DFT results

Am2Ti2O5S2 (I4/mmm) was studied in DFT (r2SCAN), where its per-atom electron population of the occupied O(2p) states equals 4.8, its normalized first moment of the occupied O 2p projected density of states about EF equals -4.81 eV, its per-atom electron population of the occupied S(3p) states equals 4.5 and its normalized first moment of the occupied S 3p projected density of states about EF equals -2.62 eV.
Within DFT (r2SCAN), Y2MgZr3N6 (C2/m) is found to have a C46 of 4.7 GPa.
Within r²SCAN+U, Co3NbO8 (Cc) is found to have a mean atoms-in-molecules (AIM) basin volume for Co of 6.9 Å3, a mean atoms-in-molecules (AIM) basin volume for Nb of 9.2 Å3 and a mean atoms-in-molecules (AIM) basin volume for O of 11.9 Å3.
Within DFT (r2SCAN), Sc2ZrRu3 (P4/mmm, tetragonal) is found to have a plasma energy ħω_p of 6.31 eV, a Fermi velocity vF (rms) of 7.32 ×10⁵ m/s, a bulk resistivity × electron mean free path of 9.50 ×10⁻¹⁶ Ω m², a lowest free-carrier plasma energy of 6.21 eV, a Drude plasma energy (maximum over directions) of 6.36 eV and a resistivity × MFP along the best axis of 9.42 ×10⁻¹⁶ Ω m².
Ba2GeSb2 (P21/c) was studied in r²SCAN+rVV10 shifted to the HSE06 gap, where its long-wavelength index of refraction equals 3.47, its ε_inf equals 12.1, its refractive index at a wavelength of 589 nm equals 3.61, its long-wavelength Δn equals 0.435, its birefringence Δn at 589 nm equals 0.419 and its lowest photon energy with direct absorption coefficient α_dir ≥ 1 μm⁻¹ equals 1.10 eV.
LaPd2Cu (R-3m) was studied in DFT (r2SCAN), where its Vzz at the La nucleus equals -11.7 ×10²¹ V/m², its quadrupole asymmetry parameter for lanthanum equals 0.00, its absolute value of eQV_zz/h at the lanthanum nucleus equals 58.4 MHz, its highest-frequency La NQR line equals 12.5 MHz, its Vzz at the Pd nucleus equals 10.3 ×10²¹ V/m² and its quadrupole asymmetry parameter for palladium equals 0.00.
Th6PdSb2 (P-62m) was studied in r²SCAN+rVV10, where its absorptive part of the interband relative permittivity at 0.5 eV equals 117, its absorptive part of the interband relative permittivity at 0.75 eV equals 77, its absorptive part of the interband relative permittivity at 1 eV equals 62, its absorptive part of the interband relative permittivity at 1.25 eV equals 47, its absorptive part of the interband relative permittivity at 1.5 eV equals 39 and its absorptive part of the interband relative permittivity at 2 eV equals 21.
KBaNbS4 (Pnma, orthorhombic) was studied in r²SCAN+rVV10, where its electron density-of-states effective mass equals 3.1 m₀, its NC (300 K) equals 1.3e+20 cm⁻³, its energy offset of the second conduction band from the first equals 0.00 eV, its hole effective mass equals 1.2 m₀, its density of states effective mass of holes equals 1.4 m₀ and its valence-band effective DOS at 300 K equals 4.1e+19 cm⁻³.
V3FeRu2 (Cmmm) was studied in DFT (r2SCAN), where its DOS at the Fermi level equals 0.77 per eV per atom.
Within DFT (r2SCAN), CaBePu2N4 (Cmcm) is found to have a D(EF) with spin-orbit interaction of 0.16 per eV per atom.
Within DFT (r2SCAN), BaCo2S3 (Cmcm, orthorhombic) is found to have a bulk elastic modulus of 38 GPa.
Ti4GePN2 (P-6m2, hexagonal) was studied in DFT (r2SCAN), where its unscreened Drude plasma frequency ħω_p equals 4.01 eV, its minimum principal-axis bare plasma energy ħω_p,min equals 2.75 eV, its lowest plasmon excitation energy equals 16.50 eV, its localised surface plasmon Q factor (−ε1/ε2) for 633 nm light equals 0.07, its solar absorptivity of the opaque material equals 41 % and its luminous transmittance T_lum for a 10 nm thin film equals 22 %.
Within DFT (r2SCAN), Zr2ZnN (R-3m, rhombohedral) is found to have a mean atoms-in-molecules (AIM) basin volume for Zr of 14.4 Å3, a mean atoms-in-molecules (AIM) basin volume for Zn of 23.1 Å3 and a mean atoms-in-molecules (AIM) basin volume for N of 12.4 Å3.
Within DFT (r2SCAN), Li4Ag4Au (I4/mmm, tetragonal) is found to have a D(EF) with spin-orbit interaction of 0.20 per eV per atom.
Within DFT (r2SCAN), Sn5AsP4 (Immm, orthorhombic) is found to have an absorptive part of the interband relative permittivity at 0.5 eV of 3.5, an absorptive part of the interband relative permittivity at 0.75 eV of 1.4, an absorptive part of the interband relative permittivity at 1 eV of 0.99, an absorptive part of the interband relative permittivity at 1.25 eV of 1.1, an absorptive part of the interband relative permittivity at 1.5 eV of 3.6 and an absorptive part of the interband relative permittivity at 2 eV of 43.
Within DFT (r2SCAN), LiPtBe4 (F-43m, cubic) is found to have a Pt 5d projected DOS at the Fermi level (states/eV per Pt atom) of 0.23.